Computed values

At the LDA (SIESTA, on a learned potential's structure, single-ζ) level, a Σ9(221) grain boundary in Cu with S in hole 1 and its roomy atom taken out shows a specific grain boundary resistance of 0.8856 fΩ m². At the PET-MAD (a learned potential, unrelaxed) level, the sulfur impurity occupying germanium site 4 in plane 2, surrounded by 2 Ge and 2 Si, at an amorphous Ti0.50(Si,Ge)0.50 contact on Si0.5Ge0.5 (wide sample 2) shows a dopant segregation energy referenced to the bulk of -1.23 eV. According to a tunnelling model on r²SCAN (VASP, relaxed, k points: 6, spin orbit: False), In_Si at the a-Pt0.50Si0.50/Si contact (plane 4, site 1, 4 Si neighbours, sample 1) has a log10 of the specific contact resistivity in Ω·cm² of -9.11. According to PET-MAD (a learned potential), oxygen on a monolayer of Tc on Co on Ru(0001) at +1.5% strain has an adsorption energy of atomic oxygen at 1/4 monolayer coverage of -4.63 eV, a ΔE_ads(O, 1/4 → 1/2 ML) of -4.34 eV, an E_ads(O) from 1/2 to 1 ML of -4.02 eV and a perpendicular O vibrational frequency at 1/4 ML of 505 cm-1. According to PET-MAD (a learned potential, unrelaxed), B for Si in plane 4 (site 4, with 4 Si as neighbours) at a contact of amorphous Ti0.50Si0.50 on Si, sample 14 has a dopant segregation energy referenced to the bulk of -0.0364 eV. At the PET-MAD (a learned potential) level, a Σ5 twist (100) grain boundary in Cu with its roomy atom taken out and its tight atom taken out, in a 2-fold cell shows a segregation energy per defect of 0.0473 eV, a grain boundary energy (GBE) of 1.43 J m⁻² and a volume expansion per unit boundary area of 0.553 Å. At the DFT (r2SCAN) level, the P dopant occupying Si site 1 in layer 4 of an amorphous Ti0.62(Si,Ge)0.38 contact to Si0.5Ge0.5 (2 Ge and 2 Si nearest neighbors, sample 1) shows a volume increase due to the dopant of -0.499 Å^3, a residual energy after dopant removal of 9e-05 eV and a magnitude of the volume change remaining once the dopant is removed of 0.023 Å^3. According to DFT (r2SCAN), the W Σ3(111) GB, configuration 2, with a tight-site vacancy has a segregation energy per defect of -4.24 eV, a grain boundary energy (GBE) of 2.70 J m⁻², a volume expansion per unit boundary area of 0.333 Å and a specific grain boundary resistance of 1.078 fΩ m². According to PET-MAD (a learned potential), the O-decorated Ru (20-21) grain boundary (interstitial site 1 + tight substitutional site) has a segregation energy per defect of -1.22 eV, a grain boundary energy (GBE) of -0.808 J m⁻² and a volume expansion per unit boundary area of 0.696 Å. According to kinetic Monte Carlo on the mean of r²SCAN and BEEF-vdW, oxygen on Pt(111), after 100 L of O2 at 300 K (remark: a saddle wasn't confirmed) has an oxygen surface coverage of 0.016 ML. According to HSE06 + SOC, the Se dopant occupying Si site 1 in layer 4 of an amorphous Ti0.33(Si,Ge)0.67 contact to Si0.5Ge0.5 (1 Ge and 3 Si nearest neighbors, sample 4) has a dopant segregation energy referenced to the bulk of -0.389 eV and an electron SBH shift of -0.523 eV. According to DFT (r2SCAN), a-Ti0.50(Si,Ge)0.50/Si0.5Ge0.5 (contact sample 7, dopant: In on Ge, plane 1, site 3, NN: 2 Ge, 2 Si) has a volume increase due to the dopant of 4.86 Å^3, a residual energy after dopant removal of -0.00036 eV and a magnitude of the volume change remaining once the dopant is removed of 0.28 Å^3.